ZnAcCsSe3 (Cmcm, #63) by r2SCAN+rVV10 → calculated least direct gap 2.46 eV, calculated band gap with spin-orbit coupling 2.34 eV
Rh4Mg3Si (R-3m, #166) by r²SCAN → permittivity at 633 nm (ε1) -3.8, permittivity at 633 nm (ε2) 16
ZnPdCa4 (P4/mmm, #123) by r²SCAN → interband ε2 (3 eV) 3.9, interband ε2 (5 eV) 3.5
VAg3Te4 (Pmn2_1, #31) by r2SCAN+rVV10 → electron mass (along c) 1.1 m_e, electron mass (along b) 2.2 m_e, electron mass (along a) 3.2 m_e
FeRbTeO6 (P312, #149) by r2SCAN+U → energy above hull 69 meV/atom, density 4.29 g/cm³, formation energy with spin-orbit coupling -1.299 eV/atom
C7H3N3O4 (Pbcn, #60) by r2SCAN+rVV10 shifted to the HSE06 gap → onset of direct absorption at 1 per μm 3.45 eV, calculated onset above band gap 0.09 eV, onset of direct absorption at 10 per μm 3.91 eV, direct absorption at 589 nm 0.00 per μm, efficiency of an ideal solar cell 0.5 μm thick by direct absorption 1.4 %
CoMnCaSi2 (I-4m2, #119) by r²SCAN → field gradient Vzz (Ca) -1.24 ×10²¹ V/m², field gradient's asymmetry (Ca) 0.00, quadrupole coupling size (Ca) 1.23 MHz, highest NQR line (Ca) 0.263 MHz, field gradient Vzz (Mn) 0.87 ×10²¹ V/m², field gradient's asymmetry (Mn) 0.00
Na2Mg(SO3)2·2H2O (P-1, #2) by r2SCAN+rVV10 → gap slope with pressure 145 meV/GPa, calculated gap slope with log volume -3.66 eV, calculated least direct gap slope with log volume -4.01 eV, hydrostatic bulk modulus 25.3 GPa
BiK5O5 (C2, #5) by r²SCAN → field gradient Vzz (Bi) 10.8 ×10²¹ V/m², field gradient's asymmetry (Bi) 0.74, quadrupole coupling size (Bi) 110 MHz, highest NQR line (Bi) 17.5 MHz
Ba6UO8 (Fm-3m) by r2SCAN+U → field gradient Vzz (Ba) 14.2 ×10²¹ V/m², field gradient's asymmetry (Ba) 0.55, quadrupole coupling size (Ba) 81.0 MHz, highest NQR line (Ba) 42.5 MHz, field gradient Vzz (U) 0.00 ×10²¹ V/m²
RhCa2SrO6 (P2_1/c, #14) by r²SCAN → electrons per atom (filled shells, Rh 4d) 6.4, band centre from the valence band top (filled shells, Rh 4d) -4.71 eV, electrons per atom (filled shells, O 2p) 5.1, band centre from the valence band top (filled shells, O 2p) -1.84 eV
ZnAu2La2 (P4/mbm, #127) by r²SCAN → absorption of a small sphere in water (400 to 700 nm) 27 μm²/μm³, absorption of a small sphere in water (700 to 1350 nm) 5.1 μm²/μm³
LiBaSF (P4/nmm) by r²SCAN → mean Bader charge (Li) 0.88 e, mean Bader charge (Ba) 1.60 e, mean Bader charge (S) -1.63 e, mean Bader charge (F) -0.85 e
MnNbHf (Imma, #74) by r²SCAN → resistivity times mean free path along worst axis 33.9 ×10⁻¹⁶ Ω m²
GaCo2Tb6 (Immm, #71) by r²SCAN → states at the Fermi level per eV per atom of its element (Tb 5d) 0.55, states at the Fermi level per eV per atom of its element (Co 3d) 0.42, states at the Fermi level per eV per atom of its element (Ga 4s) 0.031, states at the Fermi level per eV per atom of its element (Ga 4p) 0.30
C8H11N7O5 (P-1, #2) by r2SCAN+rVV10 → mean Bader basin volume (C) 8.2 Å³, mean Bader basin volume (H) 5.2 Å³, mean Bader basin volume (O) 16.2 Å³, mean Bader basin volume (N) 11.0 Å³